Calculated properties

| compound | case | method | remark | result |
|---|---|---|---|---|
| amorphous SiO$_2$ with 4.1 OH/nm² | MoO2Cl2 adsorbed on a full inhibitor layer of trimethoxy(phenyl)silane (bound by SiPh(OMe)3 + H* → SiC8H11O2* + CH4O; 2.1 per nm²), 1.45 nm² cell, gas at 10 Pa | transition-state theory on optB88-vdW//r2SCAN+rVV10 | not checked against measurements; one patch of a glass that a learned potential made; the slab has a lower form; with estimated vibrations | log10 of the equilibrium fractional coverage by the intact molecule, ignoring reactions (400 °C) -8.9 |
| a-Si$_3$N$_4$ slab terminated by NH$_2$ (4.3 nm⁻²) and NH (4.3 nm⁻²) | MoO2Cl2 adsorbed on a full inhibitor layer of hexafluoroacetylacetone (enol) (bound by Hhfac + NH2* → C5HO2F6* + NH3; 1.7 per nm²), less one molecule per cell,, 1.16 nm² cell, gas at 10 Pa | transition-state theory on HSE06-D3(BJ)//r2SCAN+rVV10 | not checked against measurements; one patch of a glass that a learned potential made; the slab has a lower form; with estimated vibrations | log10 of the equilibrium fractional coverage by the intact molecule, ignoring reactions (400 °C) -3.9 |
| bare W(110) | CF3COOH adsorbed, 1.13 nm² cell, gas at 10 Pa | transition-state theory on r2SCAN+rVV10 | - | log10 of the equilibrium fractional coverage by the intact molecule, ignoring reactions (250 °C) 0.0 |